First-principles data

Calculations on an O atom (bonded to 1 In, 1 Ga and 2 Zn at 1.89 to 2.41 Å) in reduced-density amorphous InGaZnO4 (ρ = 4.75 g cm⁻³) (no defects, quench #6) with r2SCAN with semicore states (remark: such values missed their lab check; a learned potential made the glass) yield a ¹⁷O quadrupolar coupling constant C_Q of -2.87 MHz.